Computed values

| Crystal | Space group | System | Functional | Remark | Result |
|---|---|---|---|---|---|
| Hf3MoSSe5Te2 | Pm | - | r²SCAN+rVV10 | - | mean distance from Mo to its 6 nearest neighbours 2.652 Å; mean distance from Hf to its 6 nearest neighbours 2.695 Å |
| PbO2 | C2/m | at 6 GPa | SevenNet-0 (machine-learned potential) | - | lowest optical phonon at the zone centre (negative if imaginary) 69.98 cm⁻¹ |
| tetragonal HfP<sub>2</sub>Si<sub>2</sub>Ta | P4mm | - | DFT-PBEsol | - | resistivity times mean free path, ρλ (in the basal plane) 16.84 10⁻¹⁶ Ω m²; resistivity times mean free path, ρλ (along c) 56.93 10⁻¹⁶ Ω m²; Poisson's ratio (Hill average) 0.269; longitudinal speed of sound in a polycrystal 5.798 km/s; transverse speed of sound in a polycrystal 3.260 km/s; elastic Debye temperature 433.3 K |
| monoclinic KSe<sub>4</sub>TeTl | Cm | +2.4% (001) biaxial strain | DFT-r2SCAN | without LO-TO splitting | top optical phonon 257 cm-1 |
| triclinic ordered In<sub>0.5</sub>Ga<sub>0.5</sub>Te<sub>0.5</sub>S<sub>2.5</sub> | P1 | - | DFT (LDA) | doubtful: it includes the strain energy of another functional's geometry | energy of formation -0.4 eV/atom |
| LaYAgCu | P4mm | - | PET-MAD-S 1.6 (machine-learned potential) | - | bulk modulus 58 GPa |
| orthorhombic ordered Cs<sub>0.5</sub>Rb<sub>1.5</sub>Te<sub>0.5</sub>Se<sub>0.5</sub> | I2<sub>1</sub>2<sub>1</sub>2<sub>1</sub> | - | PBEsol+D3(BJ) | - | volume 45 Å³/atom |
| triclinic AgBrCl<sub>3</sub>Ga | P1 | +1% [100] uniaxial strain | DFT-HSE06 | - | volume 34 Å³/atom |